Compound, Symmetry, Method, net magnetic moment μ [μ_B/atom]
O7Pt2Sc2, No. 227, r²SCAN, 0.00
HfPt6Sn, R-3m, r²SCAN, 0.00